Computed values

- Ta₃NbNi₂Si₄ in Cm, monoclinic: LDA (remark: doubtful: it includes the strain energy of another functional's geometry) mixing enthalpy with respect to Immm Nb₂NiSi₂ and Immm Ta₂NiSi₂ -0.773 meV/atom
- TaNb₃Ni₂Si₄ in Cm, monoclinic: BLYP (remark: doubtful: it includes the strain energy of another functional's geometry) mixing enthalpy with respect to Immm Nb₂NiSi₂ and Immm Ta₂NiSi₂ -0.628 meV/atom